PET-OMat-S (machine-learned potential) gives CoNiRu6Si4 (Pm, monoclinic) a bulk modulus of 233 GPa.
EAM (force field) gives Al6TiW (Cmmm, orthorhombic) (remark: doubtful: it relaxed to a cell whose proportions differ from the given one's by over 8%) a bulk modulus of 92 GPa.
DFT (PBE) predicts that GaSb (on the lattice of InSb) has a bulk modulus of 14 GPa. Experiment gives unstrained GaSb (zincblende, F-43m) a bulk modulus of 57 GPa.
r2SCAN meta-GGA predicts that AlN4Sc3 (R-3m, rhombohedral) has a bulk modulus of 224 GPa.